DFT results

Task: estimate the DD-PBE0 on HSE06 geometries result for the complex formed by Ga on the In site and interstitial O in bixbyite In2O3 (space group Ia-3) (charge +1, spin 1/2, on the In site with 6 O at a mean 2.19 Å, about C1 symmetry, nucleus: In with 6 O at 2.09 to 2.23 Å, 3.17 Å from the atom with the most spin).
Answer: quadrupolar coupling constant CQ of ¹¹⁵In 177 MHz and integrated spin magnetization in the atom's Voronoi volume 0.000 electrons